crystal  space group  theory  remark  result
La6Pt2AsSe3  #12  r²SCAN+rVV10  -  lightness (L*) 55; CIE 1976 a* coordinate -5; color parameter b* -7; CIELAB chroma C* 8
Rb4CeU3Te8  #166  r²SCAN+rVV10 shifted to the HSE06 gap  -  n⊥c (λ = 589 nm) 2.25; refractive index nc at 589 nm 2.41
Ag5Ga2Al2  C2/m  DFT (r2SCAN)  -  bare Drude plasma energy 6.36 eV; lowest bare plasma energy over all polarisations 5.69 eV; ħω of the lowest plasmon 11.25 eV; plasmonic FOM (−Re ε/Im ε) at 633 nm 0.87; solar absorptivity of the opaque material 22 %; daylight transmission at 10 nm thickness 17 %
Y3NiRh2In3  #189  DFT (r2SCAN)  metallic, and in good metals electrons carry most of the heat  Pugh's ratio B/G 2.75; longitudinal wave velocity 4.40 km/s; vt 2.17 km/s; mean acoustic wave velocity 2.44 km/s; characteristic Debye temperature Θ 265 K; glass limit of κ_lat 0.65 W/(m·K)
HfTi2NiPd3As4  #6  DFT (r2SCAN)  -  mean Hf Bader volume 13.3 Å³; mean Ti Bader volume 10.6 Å³; mean Ni Bader volume 12.7 Å³; mean Pd Bader volume 18.0 Å³; mean As Bader volume 20.4 Å³
BaSr2CaTe4  P2/m  r²SCAN+SOC  -  spin splitting of the valence band 0.00 meV; linear spin-splitting coefficient for holes 0.00 eV Å; conduction-band spin splitting Δc 0.00 meV; linear spin-splitting coefficient of the conduction band 0.00 eV Å
Ca2RhAgN  P4/mmm  DFT (r2SCAN)  -  formation energy from the elements -0.61 eV atom⁻¹
BaLaBS4  #11  DFT (r2SCAN)  -  electron band mass 1.10 m0
BaCaInN  Cmcm  r²SCAN+rVV10  -  reflectivity for light of wavelength 450 nm 37 %; reflectivity for light of wavelength 550 nm 41 %; reflectivity for light of wavelength 633 nm 35 %; reflectivity for light of wavelength 650 nm 34 %
RbPdAlF6  #62  DFT (r2SCAN)  -  magnetization M 0.00 Bohr magnetons per atom
Na2Mg2(SO4)3  #15  DFT (r2SCAN)  -  formation energy from the elements -2.07 eV atom⁻¹
Sc12Ni6P  #204  DFT (r2SCAN)  -  first-neighbor distance r(Ni–Ni) 2.39 Å; dNN(Sc–Ni) 2.41 Å; dNN(Sc–P) 3.13 Å